Simulation summary

Within r2SCAN+rVV10 with HSE06 band edges, Fm-3m HfN(100) on I4/mmm K2HgO2(001) (remark: this method failed a lab check: a barrier's change between two metals on one substrate) is found to have an n-type Schottky barrier of 1.70 eV and a p-type Schottky barrier of 1.58 eV.
Pm-3m PdCu3(110) on F-43m SiC(110) was studied in r2SCAN+rVV10 with HSE06 band edges (remark: this method failed a lab check: a barrier's change between two metals on one substrate), where its n-type Schottky barrier equals 0.726 eV and its p-type Schottky barrier equals 1.50 eV.
Within r2SCAN+rVV10 with HSE06 band edges, Fm$\bar{3}$m Al(111) on a P6$_{3}$22 BaAl$_{2}$O$_{4}$(0001) substrate (remark: this method failed a lab check: a barrier's change between two metals on one substrate) is found to have an n-type Schottky barrier of 0.613 eV and a p-type Schottky barrier of 5.02 eV.
Cmcm LaRh(010) on a F$\bar{4}$3m BN(100) substrate was studied in r2SCAN+rVV10 with HSE06 band edges (remark: this method failed a lab check: a barrier's change between two metals on one substrate), where its n-type Schottky barrier equals 3.87 eV and its p-type Schottky barrier equals 1.93 eV.
P63/mmc Ru(0001) on I-4 InPS4(100) was studied in r2SCAN+rVV10 with HSE06 band edges (remark: this method failed a lab check: a barrier's change between two metals on one substrate), where its n-type Schottky barrier equals 1.52 eV and its p-type Schottky barrier equals 1.95 eV.
Within r2SCAN+rVV10 with HSE06 band edges, Sb(0001) on B2O3(01−11) (trigonal boria structure) is found to have an n-type Schottky barrier of 3.31 eV.
Within r2SCAN+rVV10 with HSE06 band edges, Im$\bar{3}$m Ta(110) on a Cmcm DyCl$_{3}$(010) substrate, lattice match 2 (remark: this method failed a lab check: a barrier's change between two metals on one substrate; 4f levels left out) is found to have an n-type Schottky barrier of 0.237 eV and a p-type Schottky barrier of 4.55 eV.
Within r2SCAN+rVV10 with HSE06 band edges, P6/mmm ZrB2(11-20) on I41/amd BaCu2O2(001), fit 2 (remark: this method failed a lab check: a barrier's change between two metals on one substrate) is found to have an n-type Schottky barrier of 1.34 eV and a p-type Schottky barrier of 1.24 eV.
Within r2SCAN with HSE06 band edges, the TiSi/AlGaAs$_{2}$(001) interface (remark: this method failed a lab check: a barrier's change between two contacts on one III–V crystal; this method failed a lab check: a barrier's change between two nitrides or other such compounds on Si or Ge) is found to have an n-type Schottky barrier of 0.702 eV and a p-type Schottky barrier of 1.04 eV.
I4/mmm HfH2(101) on P41212 SiO2(100), fit 2 was studied in r2SCAN+rVV10 with HSE06 band edges (remark: this method failed a lab check: a barrier's change between two metals on one substrate), where its n-type Schottky barrier equals 3.50 eV and its p-type Schottky barrier equals 4.06 eV.
Within r2SCAN+rVV10 with HSE06 band edges, Pm$\bar{3}$n V$_{3}$Sn(110) on a F$\bar{4}$3m CdS(110) substrate (remark: this method failed a lab check: a barrier's change between two metals on one substrate) is found to have an n-type Schottky barrier of 0.444 eV and a p-type Schottky barrier of 1.67 eV.
Within r2SCAN+rVV10 with HSE06 band edges, Fm$\bar{3}$m VN(100) on a Fm$\bar{3}$m CdO(100) substrate (remark: this method failed a lab check: a barrier's change between two metals on one substrate) is found to have an n-type Schottky barrier of -1.17 eV and a p-type Schottky barrier of 2.04 eV.
P6$_{3}$/mmc Cd(0001) on a Fm$\bar{3}$m ThO$_{2}$(111) substrate was studied in r2SCAN+rVV10 with HSE06 band edges (remark: this method failed a lab check: a barrier's change between two metals on one substrate), where its n-type Schottky barrier equals 2.38 eV and its p-type Schottky barrier equals 3.65 eV.
Cmcm YGe(001) on a P$\bar{3}$1m CaSb$_{2}$O$_{6}$(10$\bar{1}$2) substrate was studied in r2SCAN+rVV10 with HSE06 band edges (remark: this method failed a lab check: a barrier's change between two metals on one substrate), where its n-type Schottky barrier equals 0.110 eV and its p-type Schottky barrier equals 4.69 eV.
Within r2SCAN+rVV10 with HSE06 band edges, Al$_{3}$Sc(111) bonded to LaOCl(001) is found to have an n-type Schottky barrier of 1.62 eV.
Within r2SCAN+rVV10 with HSE06 band edges, Pm$\bar{3}$m PdCu$_{3}$(110) on a Pnma Ca$_{2}$SiO$_{4}$(010) substrate (remark: this method failed a lab check: a barrier's change between two metals on one substrate) is found to have an n-type Schottky barrier of 2.07 eV and a p-type Schottky barrier of 3.86 eV.